DFT results

r²SCAN+rVV10 gives a Sn atom (bonded to 4 F) of intact adsorbed SnF4 on clean (111) surface of copper (surface coverage 1.14 nm⁻²) (remark: partly dissociated, with a bond stretched by over 18%) a min. Sn-F bond distance of 2.10 Å, a longest Sn–F bond of 2.22 Å and a vertical position with respect to the top non-H surface atom prior to adsorption of 3.0 Å.